Calculated properties

| Crystal | Symmetry | Case | Method | E_form [eV/atom] | measured |
|---|---|---|---|---|---|
| V3O4 | I41/amd | - | r2SCAN | -2.52 | - |
| TiP-type HfAs | P63/mmc | no spin | r2SCAN+rVV10 | -1.17 | - |
| Fe4VTa | F-43m | - | r2SCAN | -0.02 | - |
| InFeSe3 | P3m1 | - | r2SCAN+rVV10 | -0.47 | - |
| Bi4Pd3Rh2 | Cmcm | - | r2SCAN+rVV10 | -0.24 | - |
| W3Ge2 | I4/mmm | - | r2SCAN | 0.12 | - |
| Lu12Mo4Fe18CoAl | P-3m1 | - | r2SCAN | -0.06 | - |
| Hf2MnCaSe6 | C2/m | - | r2SCAN | -1.56 | - |
| CrTiC2 | P63/mmc | no spin | r2SCAN | -0.43 | - |
| MoMgLa2O6 | P21/c | - | r2SCAN | -3.12 | - |
| lanthanum sesquitelluride | P-4m2 | no spin | r2SCAN+rVV10 | -1.84 | La2Te3 (I-43d): formation enthalpy = -784.9 kJ/mol, or -1.627 eV/atom |
| Li2C2O4·8H2O | P-1 | - | r2SCAN | -1.18 | - |
| GaO | Pnnm | no spin | r2SCAN+U | -1.81 | - |
| CuPdMo2 | P21 | - | r2SCAN | -0.04 | - |
| NiRh4Bi5 | P4/mmm | - | r2SCAN+rVV10 | 0.06 | - |
| AlCoMgCu4Cs4F24 | P2/m | - | r2SCAN+U | -2.50 | - |
| Tc3Cu2La2O10 | P21/c | - | r2SCAN+U | -2.15 | - |
| TiAg5S4 | P21/c | - | r2SCAN+rVV10 | -0.49 | - |
| BiCo5Ti | Pmmn | - | r2SCAN | -0.03 | - |
| SnHg2S4 | P-42m | - | r2SCAN+rVV10 | -0.30 | - |
| BaCaS2 | C2/m | - | r2SCAN | -2.37 | - |
| CrTiGe | I4/mmm | - | r2SCAN | -0.44 | - |
| CuSc2Te2F4 | Pmma | - | r2SCAN | -2.77 | - |
| indium orthovanadate | P21/m | - | r2SCAN | -2.10 | - |
| Ta2CoO7 | P-1 | - | r2SCAN+U+rVV10 | -2.44 | - |
| Sn2Ga2O3 | P63/mmc | - | r2SCAN+rVV10 | -1.25 | - |
| orthorhombic-I ZrO2 | Pbca | - | r2SCAN | -3.73 | ZrO2 (phase not stated): formation enthalpy = -1100 kJ/mol (298 K) |
| Zn2Ba3O5 | Pbcn | - | r2SCAN | -2.33 | - |
| BaGeP3 | Cmcm | - | r2SCAN | -0.56 | - |
| ZrRh2S5 | P-1 | - | r2SCAN+rVV10 | -1.04 | - |
| NiRb3O2 | P41212 | - | r2SCAN | -1.11 | - |
| Nd2K2Sb2O | I4/mmm | - | r2SCAN | -1.58 | - |